First-principles data

AlCFeNi₂ (No. 123)
functional: PBEsol+SOC
density of states within about 0.2 eV of the Fermi level: 0.514 states/eV per atom
largest spin moment on one atom: 1.118 μB
largest orbital moment on one atom, in size: 0.041 μB